Calculated properties

Crystal & Space group & System & Method & Largest shift of a host atom [Å] \\
\hline
SrPdSn3 & I4mm & neutral Sn vacancy defect (9-fold site), calculated in a cell of 25 atoms & DFT-r2SCAN & 0.174 \\
Hf3N2O3 & Cmc21 & neutral N interstitial, 32-atom cell & DFT-HSE06 & 0.658 \\
Ti3Fe & Cmcm & neutral Ti vacancy (14-fold site), 24-atom cell & DFT-r2SCAN & 0.171 \\
Rb2LiAlH6 & P-3m1 & neutral interstitial F atom, calculated in a cell of 60 atoms & DFT-r2SCAN & 3.123 \\
strontium disilicide (SrSi2) & R-3m & neutral interstitial H atom, calculated in a cell of 24 atoms & DFT-r2SCAN & 0.189 \\
WRuNi2 & P4/mmm & neutral H interstitial, 32-atom cell & DFT-r2SCAN & 0.027 \\
Ti2PdIn & P4/mmm & neutral interstitial C atom, calculated in a cell of 32 atoms & DFT-r2SCAN & 0.141 \\
LaCr4Se8 & R-3m & neutral interstitial H atom, calculated in a cell of 26 atoms & DFT-PBEsol & 0.124 \\